Calculated properties

G0W0@ωB97X-D3(BJ)//ωB97X-D3(BJ) predicts that gaseous Ta(NtBu)(NEtMe)2 (name: (tert-butylimido)bis(ethylmethylamido)tantalum) (remark: not checked against measurements) has a negative of the energy of occupied level 19 relative to vacuum, counted from the highest, degenerate levels grouped of 15.7 eV, a negative of the energy of occupied level 20 relative to vacuum, counted from the highest, degenerate levels grouped of 15.9 eV, a negative of the energy of occupied level 21 relative to vacuum, counted from the highest, degenerate levels grouped of 16.3 eV, a negative of the energy of occupied level 22 relative to vacuum, counted from the highest, degenerate levels grouped of 17.1 eV, a negative of the energy of occupied level 23 relative to vacuum, counted from the highest, degenerate levels grouped of 19.3 eV and a negative of the energy of occupied level 24 relative to vacuum, counted from the highest, degenerate levels grouped of 21.5 eV.

transition-state theory on RPBE//r2SCAN+rVV10 predicts that the reaction AsHC(CH3)3* → AsH* + H* + CH2C(CH3)2(g) (β-hydride elimination; the group's β H atom goes to a surface Ge atom that is two bonds from its site) at the two atoms of one dimer (Ge-AsHC(CH3)3 and Ge-H) on (001)-(2×1) surface of Ge, clean away from the reaction site (2.56 nm² simulation cell) (remark: not checked against measurements; a lower path may exist) has a log₁₀ of the first-order rate constant for barrier crossing at 300 °C, in s⁻¹ of -3.9, a log₁₀ of the first-order rate constant for barrier crossing at 400 °C, in s⁻¹ of -1.4 and a log₁₀ of the first-order rate constant for barrier crossing at 500 °C, in s⁻¹ of 0.6.

BEEF-vdW + harmonic transition-state theory on rescaled rev-vdW-DF2 geometries and vibrations predicts that C out-diffusion at Al-terminated Al3Ti(110) (C coverage 1.4 nm⁻², lowest-energy subsurface site (depth ≤ 2.15 Å) → lowest-energy adsorption site) (remark: not checked against measurements) has a log₁₀ k (T = 200 °C, k in s⁻¹) of -2.6, a log₁₀ k (T = 300 °C, k in s⁻¹) of 0.2 and a log₁₀ k (T = 400 °C, k in s⁻¹) of 2.1.

r2SCAN predicts that decohesion at a (10-10) layer of tin atoms substituting for aluminum in hexagonal AlN (aluminum nitride) (P63mc, #186) (WZ phase, Sn coverage of the plane 1.62 nm⁻² = 1 per 4 primitive surface cells, cell charge q = 0, interlayer distance at the cut 1.79 Å, both surfaces Al–N terminated) (remark: on a k-mesh that may miss the band edges) has a calculated energy gap E_g with the separation across the cleavage plane rigidly increased by 0.25 Å of 0.64 eV, a calculated energy gap E_g with the separation across the cleavage plane rigidly increased by 0.45 Å of 0.69 eV, a calculated energy gap E_g with the separation across the cleavage plane rigidly increased by 0.65 Å of 0.73 eV, a calculated energy gap E_g with the separation across the cleavage plane rigidly increased by 0.9 Å of 0.75 eV, a calculated energy gap E_g with the separation across the cleavage plane rigidly increased by 1.4 Å of 0.72 eV and a calculated energy gap E_g with the separation across the cleavage plane rigidly increased by 2.2 Å of 0.71 eV.

r2SCAN molecular dynamics gives the recoil ejection of HCl from the surface of (-111) facet of monoclinic HfO2 with an added HCl loading of 10.7 per nm² on the formerly bare surface (1.31 nm² cell at 0 K, HCl (no covalent bonds to the surface, Cl 2.95 Å under the highest atom) kicked as a whole along the outward normal) (remark: not checked against measurements; may be off, as the trajectory didn't conserve energy well) a threshold recoil energy of 0.408 eV and a minimum recoil energy for ejection over the removal energy at frozen geometry of 1.02.

B3LYP-D4/C-PCM predicts that the second transition state of water-phase Si-N scission in the silicon nitride model Si(NHSiH3)2(NH2)-NHSiH3 by a H3PO4/H3O⁺ etchant (3 further explicit waters, etchant at 1 mol/L, its parts already together, associative path; at this point: H transfer) has a Si–N distance to the leaving group of 1.806 Å and an imaginary frequency (absolute value) of 680 cm-1.

r2SCAN+rVV10//rev-vdW-DF2 gives the elementary step CH2CH* → C2H2* + H* over Al/Rh-terminated RhAl(110) with 15.8 Al adatoms per nm² (periodic surface cell of 1.01 square nanometres) (remark: not checked against measurements; the surface itself rearranges) an energy change of the surface reaction, each species adsorbed on its own of 0.29 eV.

PBEsol ΔSCF on r2SCAN+rVV10 geometries predicts that a B atom (in B2H5; bonded to 4 H and B) of the adsorbed product of the step B2H6 → H* + B2H5* (B2H6 dissociates at its B-H bond) on Cu(111) (clean surface) (surface coverage 1.14 nm⁻²) (remark: its lab check passed, but had no case like this; the product may have lower forms) has a binding energy of the B 1s photoemission line (zero at the Fermi level, calibrated using one measured line) of 188.97 eV.